Calculations on Sc2CoPd [P4/mmm] with DFT-r2SCAN yield a quadrupole coupling size (Co) of 11.8 MHz, a highest NQR line (Co) of 2.53 MHz, a field gradient Vzz (Pd) of -4.38 ×10²¹ V/m², a field gradient's asymmetry (Pd) of 0.00, a quadrupole coupling size (Pd) of 69.8 MHz and a highest NQR line (Pd) of 20.9 MHz.
With DFT-r2SCAN, we obtain for Sr2CrReO6 [Fm-3m, no. 225] a mean spins within spheres (Cr) of 2.20 μB.
Calculations on CsCrTiF6 [C2] with r2SCAN+U yield an other spins edge below the valence band top of 5.08 eV and an other spins edge above the conduction band bottom of 0.70 eV.
Calculations on ZrSnSe3 [Pnma] with r2SCAN+rVV10 yield an elastic constant (C11) of 36.9 GPa, an elastic constant (C12) of 19.9 GPa, an elastic constant (C13) of 19.2 GPa, an elastic constant (C22) of 92.3 GPa, an elastic constant (C23) of 13.6 GPa and an elastic constant (C33) of 36.4 GPa.